Computed values

r2SCAN molecular dynamics predicts that the recoil ejection of Cu from the surface of bare Cu(100) surface (6.872 eV recoil of the topmost Cu atom (8 Cu-Cu bonds to the surface) at 25° to the outward normal, random open azimuth, 1.01 nm² supercell, 0 K, one trajectory) (remark: may be off, as the trajectory didn't conserve energy well) has a height of the Cu atom above its initial position at 117.27 fs of 3.55 Å, a height of the Cu atom above its initial position at 146.77 fs of 4.05 Å and a height of the Cu atom above its initial position at 177.78 fs of 4.51 Å.